We ran r2SCAN on Ba3CaRh2O8 in P-3m1 and found that its magnetization M is 0.14 Bohr magnetons per atom.
We ran HSE06 on Sc3CrN in Pm-3m (remark: not the ground state) and found that its density of states within about 0.2 eV of the Fermi energy is 0.263 states/eV per atom, its spin polarisation near the Fermi level is -30.07 %, its Hill shear modulus is 73.48 GPa, its Young's modulus (Voigt–Reuss–Hill average) is 179.0 GPa, its C11 is 189.4 GPa and its C12 is 63.94 GPa.
When MgScAlHfO6 in R3 is calculated with PBEsol, the static relative permittivity is 15.5.
When Bi2TaPO8 in P2/c is calculated with r2SCAN, the conduction-band effective mass is 0.81 mₑ.